Task: estimate the transition-state theory on PBE0-D3(BJ) result for the gas-phase reaction Si(NMe2)4 + NH3 → Si(NH2)(NMe2)3 + HNMe2 (remark: not checked against measurements; the barrier from the reactants' complex may be much higher).
Answer: log10 of the rate per molecule in s⁻¹ under 100 Pa of the co-reactant (200 °C) -14.2, log10 of the rate per molecule in s⁻¹ under 100 Pa of the co-reactant (300 °C) -11.3 and log10 of the rate per molecule in s⁻¹ under 100 Pa of the co-reactant (400 °C) -9.3

Q: What does r2SCAN+rVV10 give for a free-standing (111) film of 5 cation layers cut from monoclinic (P21/c) HfO2 (with 2 H2O taken up on each face per 49 Å² cell) (remark: not checked against measurements)?
A: The energy relative to the bulk monoclinic (P21/c) phase and free H2O at 0 K is 156.8 meV per cation.

Task: estimate the TASK result for O vacancy in the vicinity of the a-InGaZnO₄/a-SiO₂ interface (model no. 2) (within non-crystalline InGaZnO₄, 2.3 Å from interface no. 1) (remark: one site in one model; one charge is only metastable; the defect moves or rebonds away from this site; an unsure charge correction; a lower structure may be missing; the same calculation in HSE06 missed its lab check).
Answer: transition level above valence band of amorphous InGaZnO4 (+2/+1) 3.94 eV

Task: estimate the HSE06-D3(BJ)//r2SCAN+rVV10 result for 1,2-ethanedithiol adsorbed on amorphous Si₃N₄ with surface densities of 4.3 NH₂ and 4.3 NH per nm² (slab cell with a surface area of 1.16 nm²) (remark: not checked against measurements; one patch of a glass that a learned potential made; the slab has a lower form).
Answer: molecular adsorption energy (negative if bound) -0.92 eV

Task: estimate the HSE06 on r2SCAN geometries result for a Zn atom (neighbours O at 1.88, 1.94, 1.95 and 2.36 Å; nearest metal Ga at 2.96 Å; 4.4 Å from the defect) at an O vacancy (charge +1; the missing O was bonded to 3 Ga; nearest metals Ga at 1.9 Å, Ga at 1.9 Å, Ga at 2.1 Å, Ga at 3.5 Å and Ga at 3.6 Å) in amorphous indium gallium zinc oxide with an atomic ratio of In:Ga:Zn = 1:3:2 (remark: not checked against measurements; a learned potential made the glass; the isotropic part lacks core polarization; this form is never the stable one in HSE06).
Answer: isotropic ⁶⁷Zn hyperfine coupling 17.0 MHz, principal ⁶⁷Zn hyperfine value (smallest in size) 16.2 MHz, principal ⁶⁷Zn hyperfine value (middle in size) 16.8 MHz and principal ⁶⁷Zn hyperfine value (largest in size) 18.0 MHz

Task: estimate the r2SCAN+rVV10 on rescaled r2SCAN geometries result for interstitial helium in copper dialuminide (CuAl₂) [I4/mcm] (in equilibrium with helium at 1 bar, assuming no compound precipitates) (remark: not checked against measurements).
Answer: log10 of the solubility in He atoms per host atom (100 °C) -37.9, log10 of the solubility in He atoms per host atom (400 °C) -23.9 and log10 of the solubility in He atoms per host atom (800 °C) -17.3

Task: estimate the LDA result for BaSnO₃ (perovskite) ((001) film at +2% biaxial strain, space group Fmmm) (remark: not checked against measurements; its symmetry isn't settled).
Answer: strain energy relative to the stress-free cell 51.5 meV per formula unit and mean in-plane stress (positive if tensile) 5.9 GPa

Task: estimate the r2SCAN+rVV10 result for the band of the Ge-H stretch of GeH bonded to three Ge (3 modes per cell) at the reacting site after the step Si2H6(g) → Si2H5* + H* (at two bonded surface atoms (bare Ge and bare Ge)) on (110)-oriented germanium with hydrogen surface termination outside the reaction site (A_cell = 1.4 nm²) (remark: the product may have lower forms).
Answer: mean length of the stretching bonds 1.543 Å and Cartesian force constant between the bond's two atoms (along the bond) 14.7 eV/Å²